compound  symmetry  theory  E_form [eV atom⁻¹]
CdGe₁₅F₃₂  P1, no. 1  r2SCAN+D4  -2.21
Mg2Zr2N  P-3m1  r2SCAN  -0.80
RbAg2Se2  P-3m1  r2SCAN  -0.49
Ta₃Nb₃Pb₂  P4mm, no. 99  r2SCAN  0.11
HgGa₂F₆  Fd-3m, no. 227  r2SCAN+rVV10  -2.55
Al₃SbI₆  Cm, no. 8  r2SCAN+rVV10  -0.60
Zr₂Tl₂C  P-3m1, no. 164  r2SCAN  -0.51
Cd₂OS  I-42d, no. 122  r2SCAN  -0.96
SmYGe₂  Pmn2₁, no. 31  PBEsol  -0.95
FePd6Pb2  I4/mmm  r2SCAN  -0.24
Cu₂CdSiS₄  I-42m, no. 121  r2SCAN  -0.64
Cs₂ZrO₃ (caesium zirconate)  Cmcm, no. 63  r2SCAN+rVV10  -2.62
MnHAsO₄·H₂O  P2₁, no. 4  r2SCAN+U+rVV10  -1.45
Sr₄Mg₃  I4/mmm, no. 139  r2SCAN  -0.01
Ag₂CrGe₈Te₁₁  P1, no. 1  r2SCAN  -0.06
KSc₂AsS₂  P6₃/mmc, no. 194  r2SCAN+rVV10  -1.90